Within LAK on r2SCAN geometries, the metal atom (of those within 4 Å) whose 1s level changes most at interstitial H (charge +1) in a-GaZnO (Ga:Zn = 5:1) (remark: such values missed their lab check; a learned potential made the glass; some sites include a lasting rearrangement of the glass) is found to have a magnitude of the ⁶⁷Zn quadrupole coupling constant C_Q, averaged over 4 sites where the metal is Zn of 30.9 MHz, a smallest magnitude of C_Q = e²qQ/h for ⁶⁷Zn among 4 sites where the species is Zn of 13.8 MHz, a ⁶⁷Zn C_Q magnitude (max of 4 Zn sites) of 46.7 MHz, a standard deviation (1σ) of the magnitude of the ⁶⁷Zn quadrupolar coupling constant C_Q over 4 Zn sites of 17.0 MHz, a mean absolute ⁷¹Ga NQCC (C_Q) across 4 sites where that atom is Ga of 16.1 MHz and a smallest magnitude of the ⁷¹Ga quadrupole coupling constant C_Q over 4 sites where the metal is Ga of 10.2 MHz.
interstitial H in a stack of amorphous SiO2 between Mo(110) electrodes with 1.8 more O per nm² (1.0 Å from the electrode's outer plane at interface 1, 8.9×10¹³ per cm²) was studied in DFT-PBEsol (remark: one site in one model), where its number of electrons donated to the metal gate by the defect, Bader partitioning equals -0.39 and its Bader charge on H equals -0.41 e.
Within harmonic transition-state theory on rev-vdW-DF2, MoO(OH)* → MoO2* + H* on the Si-terminated tetragonal MoSi2(112) surface (remark: this method missed its lab check on barriers) is found to have a log10 of the forward rate coefficient in s⁻¹ at 200 °C of 4.3, a log10 of the forward rate coefficient in s⁻¹ at 300 °C of 5.7, a log10 of the forward rate coefficient in s⁻¹ at 400 °C of 6.7 and a log10 k_b (s⁻¹ per site, unit coverages) at 300 °C of 0.0.
Cu on W's site at the 1/2⟨111⟩ edge dislocation in W (space group Im-3m) (Burgers vector 1/2⟨111⟩, line along ⟨112⟩, glide plane (110), one defect per 7.7 Å of line) was studied in RPBE on PBEsol geometries (remark: the same calculation in r2SCAN missed its lab check), where its defect–dislocation binding energy, positive for attraction equals 1.35 eV.
Within DFT-PBEsol, pseudomorphic Cu on Pt(100) (remark: the same calculation in r2SCAN+rVV10 missed its lab check on wetting) is found to have an energy per atom to add ML 1, referenced to strain-free bulk metal (negative if wetting) of -0.35 eV, a ΔE_f (ML 2) per atom vs. unstrained bulk metal of 0.06 eV, a ΔE_f (ML 3) per atom vs. unstrained bulk metal of 0.01 eV, a difference in surface energy between the 1 ML-covered and clean substrate, film atoms referenced to the bulk metal of -0.74 J/m2, an E_b(1 ML) = (E_slab + N E_atom − E_ML/slab)/N of 4.43 eV and an energy cost per atom of placing the first monolayer in the second layer, with the substrate's top layer above it of 0.12 eV.
MoOBr2 adsorbed on Si-terminated Mo5Si3(110) was studied in rev-vdW-DF2 (remark: this method missed its lab check on binding energies), where its harmonic-oscillator adsorption free energy at 10 Pa, 200 °C equals -2.77 eV, its harmonic-oscillator adsorption free energy at 10 Pa, 300 °C equals -2.45 eV and its harmonic-oscillator adsorption free energy at 10 Pa, 400 °C equals -2.13 eV.
Within PBE0-D4//rev-vdW-DF2, solid C16H41N3Si3 (SMILES CC(C)N=C(N(C(C)C)[Si](C)(C)C)N([Si](C)(C)C)[Si](C)(C)C) (molecular crystal, space group P-1, 2 formula units per primitive cell) (remark: the same calculation in rev-vdW-DF2 missed its lab check on differences between like compounds) is found to have an electronic energy change on sublimation (no vibrational terms) of 96.0 kJ/mol, a sublimation enthalpy at 298 K from the static energy with a −2RT correction of 91.1 kJ/mol and a change in D4 dispersion energy on sublimation (static, gas minus crystal) of 118.0 kJ/mol.
Within ωB97M-V without VV10//ωB97X-D3(BJ), gaseous IrF4 (name: iridium tetrafluoride) (remark: not checked against measurements) is found to have a static electronic polarizability (α_xx + α_yy + α_zz)/3 of 6.23 Å3.
The band of the symmetric N-C stretch of CH3 bonded to N (mixed with the rock of CH3 bonded to N; 2 modes per cell) at the reacting site after the step O-H* + HfCp(NMe2)3 → O-Hf(C5H5)(NMe2)2* + HNMe2 on OH-terminated α-cristobalite SiO2(101) with 4.9 single Si-OH groups per nm² (supercell cross-section 1.6 nm²) was studied in r2SCAN+rVV10 (remark: such values missed their lab check in r2SCAN+rVV10; the product may have lower forms), where its lowest harmonic normal-mode frequency within the band equals 938 cm-1, its highest harmonic frequency in the band equals 963 cm-1, its band position in the harmonic approximation with the electric vector perpendicular to the surface equals 938 cm-1 and its harmonic frequency for in-plane polarization equals 948 cm-1.
Within DFT-r2SCAN, vacancy-assisted Mn migration in ScAl3 (space group Pm-3m, #221) (Al-site species + V_Al pair, chemical-potential range cut off by elemental precipitation or spontaneous vacancies, stability against other compounds not imposed) (remark: this method missed its lab check; diffusion in real samples may be far faster) is found to have an Al-rich activation energy for diffusion via equilibrium vacancies of 2.71 eV and a Sc-rich activation energy for diffusion via equilibrium vacancies of 2.06 eV.
An In atom (neighbours O at 2.05, 2.13, 2.17, 2.17 and 2.33 Å; nearest metal Ga at 2.99 Å; 4.63 Å from the defect) at an O vacancy holding one H (charge 0; as H on metal; the missing O was bonded to 3 In and 1 Ga; nearest metals Ga at 1.8 Å, In at 2.4 Å, In at 2.5 Å, In at 2.6 Å and Ga at 3.4 Å) in amorphous oxide with a metal composition of In:Ga:Zn = 2:1:2 was studied in LAK on r2SCAN geometries (remark: not checked against measurements; a learned potential made the glass; it may ionize in a larger cell; the isotropic part lacks core polarization; this form is never the stable one in HSE06), where its isotropic hyperfine parameter a for In-115 equals 145 MHz, its ¹¹⁵In hyperfine coupling tensor principal component (smallest in magnitude) equals 144 MHz, its ¹¹⁵In HFCC (intermediate-magnitude principal component) equals 145 MHz and its ¹¹⁵In hyperfine coupling tensor principal component (largest in magnitude) equals 147 MHz.
a single Mo adatom on monolayer MoS2 was studied in transition-state theory on r2SCAN+rVV10 (remark: this method missed its lab check on barriers; functionals disagree on its spin), where its hopping rate per path in the easiest direction at 25 °C equals 2.7e+09 s⁻¹, its hopping rate per path in the easiest direction at 100 °C equals 1.1e+10 s⁻¹, its hopping rate per path in the easiest direction at 250 °C equals 5.7e+10 s⁻¹ and its hopping rate per path in the easiest direction at 400 °C equals 1.4e+11 s⁻¹.
the reaction RuO(dmbd)* → RuO* + dmbd* on Ru(10-15) (dmbd: 2,3-dimethylbutadiene) was studied in harmonic transition-state theory on optB88-vdW//rev-vdW-DF2 (remark: the same calculation in rev-vdW-DF2 missed its lab check on barriers), where its log10 of the forward rate coefficient in s⁻¹ at 200 °C equals 10.4, its log10 of the forward rate coefficient in s⁻¹ at 300 °C equals 10.9, its log10 of the forward rate coefficient in s⁻¹ at 400 °C equals 11.2 and its log10 k_b (s⁻¹ per site, unit coverages) at 300 °C equals 5.3.
the (10-14)[1-210] symmetric tilt grain boundary in AlB2-type TiB2 was studied in DFT-r2SCAN (remark: not checked against measurements), where its separation energy per unit area with respect to the crystal's relaxed free surfaces equals 5.17 J/m2 and its ideal brittle fracture energy of the perfect lattice on the GB planes equals 8.18 J/m2.
Within transition-state theory on PBEsol with r2SCAN+rVV10's prefactor, one adsorbed Cu atom at a B-type step (triangular microfacet) of Cu(111) with an alternating Cu–Ge step edge (remark: the same calculation in r2SCAN+rVV10 missed its lab check on barriers; the added element's arrangement is assumed) is found to have a hopping rate per path for step descent at 25 °C of 110000 s⁻¹, a hopping rate per path for step descent at 100 °C of 3.3e+06 s⁻¹, a hopping rate per path for step descent at 250 °C of 1.5e+08 s⁻¹ and a hopping rate per path for step descent at 400 °C of 1.3e+09 s⁻¹.
the gas-phase ion-pair formation e⁻ + TiCp2Cl2 → TiCp2Cl⁺ + Cl⁻ + e⁻ was studied in PBE0-D3(BJ)//ωB97X-D3(BJ) (remark: not checked against measurements), where its thermodynamic threshold (T = 0 K) equals 6.32 eV.